Computed values

Compound & Case & Theory & Remark & ⁶⁷Zn NQCC (C_Q) [MHz] \\
\hline
InGaZnO$_4$ (amorphous, quench rate = 270 K/ps) & Zn atom (bonded to 5 O; 3.81 Å from the defect) at an O vacancy holding one H (charge +1; as H on metal; the missing O was bonded to 2 In and 2 Ga; nearest metals Ga at 1.8 Å, In at 2.1 Å, Ga at 2.3 Å, In at 2.5 Å and In at 3.6 Å) & LAK on r2SCAN geometries & such values missed their lab check; a learned potential made the glass & -10.3 \\